Calculated properties

PBEsol on HSE06 geometries run on o-HfO2 in Pca21, no. 29, Ti_Hf–F_O center, charge 0, spin 1/2, on the O site with 3 Hf at a mean 2.10 Å, about C1 symmetry, nucleus: O with 1 Ti at 2.09 Å and 3 Hf at 2.11 to 2.22 Å, 2.09 Å from the atom with the most spin (remark: the electron may be partly the host's own) finished: isotropic ¹⁷O hyperfine coupling a = 2.58 MHz, axial ¹⁷O hyperfine coupling b (A∥ = a + 2b) = -3.35 MHz, quadrupole coupling eQVzz/h of ¹⁷O = -0.62 MHz, net spin on the atom (in its Voronoi cell) = 0.026 electrons